Calculated properties

SrCaSi<sub>4</sub>O<sub>10</sub> (space group P1, #1) by r2SCAN => atomic volume 10.4 A^3/atom
Hf2Si (space group P-62m) by LDA => atomic volume 18.1 A^3/atom
Zr<sub>2</sub>Ti<sub>5</sub>C<sub>3</sub>N<sub>4</sub> (space group R3m, #160), -1.2% biaxial strain parallel to (0001) by PBEsol => atomic volume 10.2 A^3/atom
Al<sub>13</sub>C<sub>2</sub> (space group R-3m, #166) by SCAN+rVV10 => atomic volume 20.4 A^3/atom
KInBr<sub>3</sub> (space group R3, #146) by PET-MAD-S 1.6+D3(BJ) (machine-learned potential) => atomic volume 34.8 A^3/atom
PtCo<sub>5</sub>Al<sub>6</sub> (space group Cmmm, #65) by r2SCAN (remark: doubtful) => atomic volume 11.9 A^3/atom
BaSrSc<sub>4</sub>O<sub>8</sub> (space group P-31m, #162) by LAK => atomic volume 17.1 A^3/atom
Au<sub>2</sub>SnSb (space group P4/mmm, #123), -0.8% strain applied along the [110] axis by revTPSS => atomic volume 22.5 A^3/atom
Sc<sub>2</sub>VAsO<sub>8</sub> (space group Amm2, #38), +1.5% biaxial strain parallel to (001) by HSE06 => atomic volume 13.2 A^3/atom
WAl<sub>2</sub> (space group I4/mmm, #139) by SCAN => atomic volume 15.0 A^3/atom
Cd<sub>5</sub>Zn<sub>2</sub>S<sub>6</sub>Se (space group R3m, #160) by r2SCAN => atomic volume 24.2 A^3/atom
Ti<sub>5</sub>CuNi<sub>2</sub> (space group I4/mmm, #139) by PBEsol => atomic volume 13.9 A^3/atom
W<sub>2</sub>Ru<sub>5</sub>Cu (space group Amm2, #38) by HSEsol+SOC => atomic volume 13.4 A^3/atom
FeCu<sub>2</sub>Ga<sub>3</sub> (space group P4/mmm, #123) by HSE06 => atomic volume 12.8 A^3/atom
ScTaC<sub>2</sub> (space group Pmmn, #59), -2% strain applied along the [100] axis by r2SCAN => atomic volume 11.6 A^3/atom
AuPbTeF (space group P4/nmm, #129) by r2SCAN => atomic volume 22.3 A^3/atom